DFT results

crystal; symmetry; case; method; remark; result
TiNi2O4; Fd-3m; -; r²SCAN; -; bulk modulus B0 200 GPa
KPt2Se3; P-3m1; -; r²SCAN; -; "modulus of elasticity in shear 14 GPa; modulus of elasticity in tension 37 GPa"
Pd2SnSb; P-6m2; -; r2SCAN+rVV10; -; "density 9.39 g/cc; energy relative to the most stable decomposition products -3 meV atom⁻¹; cohesive energy (E_coh) 4.27 eV per atom; electronic DOS g(EF) 0.35 per eV per atom"
HoTiTaO6; P21/c; -; r²SCAN; -; "modulus of elasticity in shear 85 GPa; modulus of elasticity in tension 220 GPa"
V6CoSi; Pm-3; -; r²SCAN; -; total magnetic moment per atom 0.00 μ_B/atom
Mn4As3; C2/m; -; r²SCAN; -; average volume per atom 17.1 Å³/atom
Mo2Zn3O9; P21/m; start: r²SCAN; G0W0 from r2SCAN; -; "G0W0-corrected r2SCAN minimum direct band gap 5.83 eV; smallest vertical gap minus band gap by single-shot GW on r2SCAN orbitals 0.00 eV"
inverse perovskite InSc3C; -; -; r2SCAN+rVV10; -; total magnetic moment per atom 0.00 μ_B/atom
NiGeO3; R-3; -; r2SCAN+U; -; "density 6.18 g/cc; energy relative to the most stable decomposition products 25 meV atom⁻¹"
ThGdTe6; Amm2; -; r2SCAN+rVV10; -; "sliding energy barrier 4.11 meV/Å²; barrier height for layer gliding (at the higher-barrier gap where there are two) 4.11 meV/Å²"
SnCuEr3S7; P63; -; HSE; 4f levels left out; calculated bandgap 2.50 eV
Ga3Zn9Mo2; P-3m1; -; r²SCAN; -; total magnetic moment per atom 0.00 μ_B/atom
Co4Ir; I4/m; (121) surface; r²SCAN; -; work function φ 5.14 eV
Ni2Al; P-3m1; (11-20) surface, no spin; r²SCAN; -; surface formation energy 2.06 J/m2
V2ScO4; I41/amd; -; r²SCAN; -; "density 4.45 g/cc; energy relative to the most stable decomposition products 34 meV atom⁻¹; cohesive energy (E_coh) 6.48 eV per atom; electronic DOS g(EF) 0.15 per eV per atom"
ZrNa2SiO5; P21/c; -; HSE; -; calculated bandgap 5.74 eV
Hf3Ge; P42/n; (1 0 1) surface; r2SCAN+rVV10; -; work function φ 3.82 eV
SnCuPt6; Fm-3m; -; r²SCAN; -; "density 18.22 g/cc; energy relative to the most stable decomposition products 31 meV atom⁻¹; cohesive energy (E_coh) 5.37 eV per atom; electronic DOS g(EF) 0.84 per eV per atom"
SrHfB2O6; R-3; -; r2SCAN+rVV10; -; average volume per atom 12.0 Å³/atom
CsCuSe; Pmma; -; r2SCAN, without spin-orbit coupling, over all directions; -; electron effective mass m* 0.37 m0
GaScN2; Pna21; (2 1 0) surface; r²SCAN; -; surface formation energy 1.64 J/m2
4H-SiC; P63mc; Ni on Si's site; the study of a defect (r2SCAN, against HSE06's band edges); -; "ΔEf of the defect at midgap under optimal growth conditions for its formation 4.02 eV; defect formation energy E_f (most stable site, EF at mid-gap, growth conditions favoring the defect) 4.02 eV"
Cu3Pd4La2; C2/m; -; r²SCAN; -; heat of formation -0.53 eV per atom
Sc3As2; Pnma; (013) surface; r²SCAN; -; adsorption energy of intact H2 (r²SCAN) -0.27 eV